compound & symmetry & system & theory & remark & result \\
\hline
NiAs-type nickel bismuthide & - & - & HSE06 hybrid DFT & not checked against measurements & product of bulk resistivity and electron mean free path for current along a, with constant mean free path 8.99 ×10⁻¹⁶ Ω m²; c-axis ρ₀λ figure of merit in the constant-mean-free-path approximation 10.8 ×10⁻¹⁶ Ω m²; ρλ averaged over directions at constant λ 9.52 ×10⁻¹⁶ Ω m² \\
CsCl-type IrAl & - & geometry optimized at the r²SCAN level & DFT (PBEsol) & - & ρ₀λ figure of merit in the constant-mean-free-path approximation 22.8 ×10⁻¹⁶ Ω m² \\
Pd3Bi2S2 & C2/m, monoclinic & r2SCAN-optimized geometry, lattice parameters a > b > c & HSE06 hybrid DFT & - & resistivity scaling figure of merit ρλ (constant-λ approximation, from orientation-averaged σ) 24.6 ×10⁻¹⁶ Ω m² \\
Mo2SbS2 & P21/m & r2SCAN structure, axes b < a < c & HSE06 hybrid DFT & - & resistivity scaling figure of merit ρλ (constant-λ approximation, from orientation-averaged σ) 29.3 ×10⁻¹⁶ Ω m² \\
HfOsSi & Ima2 & r2SCAN structure, axes c < a < b & r2SCAN meta-GGA & - & product of bulk resistivity and electron mean free path for current along a, with constant mean free path 17.5 ×10⁻¹⁶ Ω m²; product of bulk resistivity and electron mean free path for current along b, with constant mean free path 70.7 ×10⁻¹⁶ Ω m²; c-axis ρ₀λ figure of merit in the constant-mean-free-path approximation 53.5 ×10⁻¹⁶ Ω m²; resistivity scaling figure of merit ρλ (constant-λ approximation, from orientation-averaged σ) 33.4 ×10⁻¹⁶ Ω m² \\
Nb2Te3 & C2/m, monoclinic & relaxed using the r2SCAN functional, b the shortest axis and a the longest & r2SCAN+SOC & without dispersion, so weakly bound layers or chains may lie too far apart & resistivity scaling figure of merit ρλ (constant-λ approximation, from orientation-averaged σ) 67.7 ×10⁻¹⁶ Ω m² \\
epsilon-AuSn2 & - & r²SCAN geometry, a < b < c setting & r2SCAN+SOC & - & product of bulk resistivity and electron mean free path for current along a, with constant mean free path 26.1 ×10⁻¹⁶ Ω m²; product of bulk resistivity and electron mean free path for current along b, with constant mean free path 27.7 ×10⁻¹⁶ Ω m²; c-axis ρ₀λ figure of merit in the constant-mean-free-path approximation 39.2 ×10⁻¹⁶ Ω m²; resistivity scaling figure of merit ρλ (constant-λ approximation, from orientation-averaged σ) 30.0 ×10⁻¹⁶ Ω m² \\
CaRh2Ge2 & I4/mmm & - & r2SCAN meta-GGA & not checked against measurements & product of bulk resistivity and electron mean free path for current along a, with constant mean free path 21.6 ×10⁻¹⁶ Ω m²; c-axis ρ₀λ figure of merit in the constant-mean-free-path approximation 14.3 ×10⁻¹⁶ Ω m²; ρλ averaged over directions at constant λ 18.4 ×10⁻¹⁶ Ω m² \\
LiCaGe2 & Pnma, orthorhombic & crystal structure from r2SCAN, cell edges b, a, c in order of increasing length & r2SCAN meta-GGA & - & product of bulk resistivity and electron mean free path for current along a, with constant mean free path 37.4 ×10⁻¹⁶ Ω m²; product of bulk resistivity and electron mean free path for current along b, with constant mean free path 17.7 ×10⁻¹⁶ Ω m²; c-axis ρ₀λ figure of merit in the constant-mean-free-path approximation 50.1 ×10⁻¹⁶ Ω m²; resistivity scaling figure of merit ρλ (constant-λ approximation, from orientation-averaged σ) 29.1 ×10⁻¹⁶ Ω m² \\
scandium monogermanide (ScGe) & Cmcm, orthorhombic & structure optimized with r2SCAN, axes chosen so that b > a > c & DFT (PBEsol) & - & product of bulk resistivity and electron mean free path for current along a, with constant mean free path 49.4 ×10⁻¹⁶ Ω m²; product of bulk resistivity and electron mean free path for current along b, with constant mean free path 28.8 ×10⁻¹⁶ Ω m²; c-axis ρ₀λ figure of merit in the constant-mean-free-path approximation 7.37 ×10⁻¹⁶ Ω m²; resistivity scaling figure of merit ρλ (constant-λ approximation, from orientation-averaged σ) 15.7 ×10⁻¹⁶ Ω m² \\
C15 NaPt2 & Fd-3m, cubic & geometry optimized at the r²SCAN level & r2SCAN+SOC & - & ρ₀λ figure of merit in the constant-mean-free-path approximation 13.9 ×10⁻¹⁶ Ω m² \\
BaRh3Pb6 & Cmcm & r2SCAN structure, axes c < a < b & r2SCAN meta-GGA & - & product of bulk resistivity and electron mean free path for current along a, with constant mean free path 27.0 ×10⁻¹⁶ Ω m²; product of bulk resistivity and electron mean free path for current along b, with constant mean free path 135 ×10⁻¹⁶ Ω m²; c-axis ρ₀λ figure of merit in the constant-mean-free-path approximation 14.0 ×10⁻¹⁶ Ω m²; resistivity scaling figure of merit ρλ (constant-λ approximation, from orientation-averaged σ) 25.9 ×10⁻¹⁶ Ω m² \\
Ba3Cd2Sb4 & C2/m, monoclinic & relaxed using the r2SCAN functional, b the shortest axis and a the longest & LAK & without dispersion, so weakly bound layers or chains may lie too far apart; its Fermi surface is small, so slight doping could change this greatly & resistivity scaling figure of merit ρλ (constant-λ approximation, from orientation-averaged σ) 212 ×10⁻¹⁶ Ω m² \\
Mo3Te4 & R-3, rhombohedral & geometry optimized at the r²SCAN level & r2SCAN meta-GGA & - & product of bulk resistivity and electron mean free path for current along a, with constant mean free path 88.7 ×10⁻¹⁶ Ω m²; c-axis ρ₀λ figure of merit in the constant-mean-free-path approximation 170 ×10⁻¹⁶ Ω m²; resistivity scaling figure of merit ρλ (constant-λ approximation, from orientation-averaged σ) 106 ×10⁻¹⁶ Ω m² \\
BaCuSn2 & Cmcm, orthorhombic & structure optimized with r2SCAN, axes chosen so that b > a > c & r2SCAN+SOC & - & product of bulk resistivity and electron mean free path for current along a, with constant mean free path 18.1 ×10⁻¹⁶ Ω m²; product of bulk resistivity and electron mean free path for current along b, with constant mean free path 45.8 ×10⁻¹⁶ Ω m²; c-axis ρ₀λ figure of merit in the constant-mean-free-path approximation 15.9 ×10⁻¹⁶ Ω m²; resistivity scaling figure of merit ρλ (constant-λ approximation, from orientation-averaged σ) 21.4 ×10⁻¹⁶ Ω m² \\
naldrettite (Pd2Sb) & - & after r2SCAN structural relaxation, unit cell with a < c < b & r2SCAN meta-GGA & - & product of bulk resistivity and electron mean free path for current along a, with constant mean free path 25.5 ×10⁻¹⁶ Ω m²; product of bulk resistivity and electron mean free path for current along b, with constant mean free path 28.0 ×10⁻¹⁶ Ω m²; c-axis ρ₀λ figure of merit in the constant-mean-free-path approximation 30.2 ×10⁻¹⁶ Ω m²; resistivity scaling figure of merit ρλ (constant-λ approximation, from orientation-averaged σ) 27.8 ×10⁻¹⁶ Ω m² \\
YPd2Si2 & I4/mmm & r2SCAN structure & LAK & - & product of bulk resistivity and electron mean free path for current along a, with constant mean free path 14.9 ×10⁻¹⁶ Ω m²; c-axis ρ₀λ figure of merit in the constant-mean-free-path approximation 7.58 ×10⁻¹⁶ Ω m²; resistivity scaling figure of merit ρλ (constant-λ approximation, from orientation-averaged σ) 11.3 ×10⁻¹⁶ Ω m² \\
γ-titanium monoaluminide & - & - & r2SCAN meta-GGA & not checked against measurements & product of bulk resistivity and electron mean free path for current along a, with constant mean free path 8.44 ×10⁻¹⁶ Ω m²; c-axis ρ₀λ figure of merit in the constant-mean-free-path approximation 10.7 ×10⁻¹⁶ Ω m²; ρλ averaged over directions at constant λ 9.07 ×10⁻¹⁶ Ω m² \\
alpha-La3Al11 & - & r²SCAN geometry, a < b < c setting & r2SCAN meta-GGA & - & product of bulk resistivity and electron mean free path for current along a, with constant mean free path 27.2 ×10⁻¹⁶ Ω m²; product of bulk resistivity and electron mean free path for current along b, with constant mean free path 24.7 ×10⁻¹⁶ Ω m²; c-axis ρ₀λ figure of merit in the constant-mean-free-path approximation 24.9 ×10⁻¹⁶ Ω m²; resistivity scaling figure of merit ρλ (constant-λ approximation, from orientation-averaged σ) 25.5 ×10⁻¹⁶ Ω m² \\
NaCl-type yttrium monoselenide & - & geometry optimized at the r²SCAN level & r2SCAN+SOC & the lattice has imaginary phonons at 295 K in one or more functionals & ρ₀λ figure of merit in the constant-mean-free-path approximation 10.7 ×10⁻¹⁶ Ω m² \\
kotulskite (palladium monotelluride) & P63/mmc, hexagonal & geometry optimized at the r²SCAN level & HSE06 hybrid DFT & - & product of bulk resistivity and electron mean free path for current along a, with constant mean free path 13.9 ×10⁻¹⁶ Ω m²; c-axis ρ₀λ figure of merit in the constant-mean-free-path approximation 7.69 ×10⁻¹⁶ Ω m²; resistivity scaling figure of merit ρλ (constant-λ approximation, from orientation-averaged σ) 11.0 ×10⁻¹⁶ Ω m² \\
La3PbC & Pm-3m, cubic & geometry optimized at the r²SCAN level & HSE06 hybrid DFT & - & ρ₀λ figure of merit in the constant-mean-free-path approximation 25.5 ×10⁻¹⁶ Ω m² \\
rock-salt LuTe & Fm-3m & r2SCAN structure & HSE06 hybrid DFT & without dispersion, so weakly bound layers or chains may lie too far apart; the lattice has imaginary phonons at 295 K in one or more functionals & ρ₀λ figure of merit in the constant-mean-free-path approximation 11.4 ×10⁻¹⁶ Ω m² \\
potassium graphite (KC8) & - & r²SCAN geometry, a < b < c setting & DFT (PBEsol) & - & product of bulk resistivity and electron mean free path for current along a, with constant mean free path 13.3 ×10⁻¹⁶ Ω m²; product of bulk resistivity and electron mean free path for current along b, with constant mean free path 13.5 ×10⁻¹⁶ Ω m²; c-axis ρ₀λ figure of merit in the constant-mean-free-path approximation 184 ×10⁻¹⁶ Ω m²; resistivity scaling figure of merit ρλ (constant-λ approximation, from orientation-averaged σ) 19.4 ×10⁻¹⁶ Ω m² \\